Simulation summary

Crystal; Symmetry; Case; Functional; Length of the most stretched Ga–N bond at 0% shear strain [Å]; Length of the most stretched Ga–N bond at 1.4% shear strain [Å]; Length of the most stretched Ga–N bond at 3.5% shear strain [Å]; Length of the most stretched Ga–N bond at 7% shear strain [Å]; Length of the most stretched Ga–N bond at 10.5% shear strain [Å]; Length of the most stretched Ga–N bond at 14% shear strain [Å]
GaN; P63mc; wurtzite structure, in shear on (11-22) along [11-2-3], other stresses relaxed; r2SCAN; 1.949; 1.952; 1.958; 1.967; 1.977; 1.988